DFT results

When a pair made of Nb replacing Hf and a N interstitial defect in monoclinic HfO₂ is calculated with HSE06 (remark: Nb_Hf–N_i can rearrange into a lower defect), the metastable (2+/1+) charge transition level above the VBM is 2.32 eV, the metastable (2+/1+) charge transition level below the CBM is 3.36 eV, the metastable (1+/0) charge transition level above the VBM is 2.10 eV, the metastable (1+/0) charge transition level below the CBM is 3.58 eV, the metastable (0/1-) charge transition level above the VBM is 4.05 eV and the metastable (0/1-) charge transition level below the CBM is 1.64 eV.
We ran PBE0 on C replacing O in monoclinic ZrO₂ (P2₁/c, monoclinic) (remark: C_O(+6) may not be converged) and found that its metastable (6+/5+) charge transition level above the VBM is 3.40 eV.